Simulation summary

Formula & Symmetry & Case & Functional & Density of states within about 0.2 eV of the Fermi level [states/eV per atom] & Energy relative to the unstrained cell [meV/atom] & Mean in-plane stress, positive in tension [GPa] \\
\hline
YHf$_{2}$Ta & Pmm2 & biaxially strained by -1.6% in the (001) plane & PBE & 1.025 & 6.895 & -2.925 \\